Calculated properties

| Crystal | Space group | Theory | Remark | Magnetization M [μB per atom] |
|---|---|---|---|---|
| Fe5GeB2 | I4/mcm | r2SCAN+rVV10 | - | 1.46 |
| Al5Sc3O12 | Ia-3d, No. 230 | HSE06+D3 | - | 0.00 |
| VCuAgO4 | Pnma, No. 62 | r²SCAN | - | 0.00 |
| Al2BaTe4 | P4/nbm, No. 125 | r2SCAN+rVV10 | - | 0.00 |
| Zn2CdCaO4 | I-42m, No. 121 | r²SCAN | - | 0.00 |
| 9R-barium manganite | - | r2SCAN+U | - | 0.00 |
| AgYbGe | P-62m, No. 189 | r²SCAN | the magnetic order is undecided | 0.14 |
| Ru3Cr | P63/mmc, No. 194 | GGA-PBEsol | - | 0.00 |
| Zn4MgO5 | Cmc21, No. 36 | r²SCAN | - | 0.00 |
| SmCrO4 | I41/amd | r²SCAN | 4f moments left out; the magnetic order is undecided | 0.17 |
| Sc4CoPt | I422 | r²SCAN | - | 0.25 |
| SnAsSe | Pnna, No. 52 | HSE06+D3 | - | 0.00 |
| Cu3Li2 | I4/mmm, No. 139 | r2SCAN+rVV10 | - | 0.00 |
| indium oxybromide | Pmmn, No. 59 | r2SCAN+rVV10 | - | 0.00 |
| La7GeP5 | Cmcm, No. 63 | r2SCAN+rVV10 | the magnetic order is undecided | 0.06 |
| ZrCu2Sr2Se5 | C2/m, No. 12 | r2SCAN+rVV10 | - | 0.00 |
| CrSr3Se5 | P63/mcm, No. 193 | r²SCAN | - | 0.00 |
| WV2O8 | Cm, No. 8 | r²SCAN | - | 0.00 |
| LaAsTe | Pnma | r²SCAN | - | 0.00 |
| inverse perovskite Sr3GeO | Pnma, No. 62 | r²SCAN | - | 0.00 |
| TbHI2 | R3m | r²SCAN | 4f moments left out | 0.00 |
| InV3O9 | C2/c | r2SCAN+U | - | 0.00 |
| Zn2GeS4 | I-4, No. 82 | HSEsol | - | 0.00 |
| AsTeS2 | P1, No. 1 | r2SCAN+rVV10 | - | 0.00 |